TiVSi2 (space group Cmmm) | GGA-PBEsol | bulk modulus 160 GPa
ordered In<sub>0.5</sub>Al<sub>0.5</sub>BP<sub>2</sub> (space group R3m), neutral point defect Vac<sub>P</sub> (next to 1 Al and 3 B), 32-atom simulation cell | PW91 | density of states within about 0.4 eV of the Fermi level 0.133 states/eV per atom
InAl<sub>2</sub>Sb<sub>3</sub> (space group I-4m2), (100) facet, 11.1 Å thick film | HSE | electron affinity 3.96 eV
SnSi<sub>2</sub>Ge<sub>3</sub> (space group I-4m2), (100) facet, 6.1 Å thick hydrogen-passivated film | GGA-PBEsol | ionization potential 4.46 eV
Si<sub>2</sub>CGe (space group P3m1), neutral point defect Vac<sub>C</sub> (site 1 of 2), 32-atom cell, μ<sub>i</sub> = μ<sub>i</sub>(pure element) | DFT-LDA (remark: doubtful: it includes the strain energy of another functional's geometry) | defect formation energy 1.08 eV
ZrTiNbN<sub>3</sub> (space group Imm2), neutral point defect Zr<sub>Nb</sub>, 30-atom cell, μ<sub>i</sub> = μ<sub>i</sub>(pure element) | r2SCAN+rVV10 | defect formation energy -1.51 eV
alpha-cristobalite silicon(IV) oxide, (001) facet, 8.6 Å thick film | HSE06@PBE | ionization potential 9.26 eV [experimental value: SiO2 (amorphous): ionisation energy = 9.4 eV]
InF3 (space group R-3c) | HSE06@PBE | calculated smallest direct gap 6.296 eV [experimental value: band gap = 8.2 eV]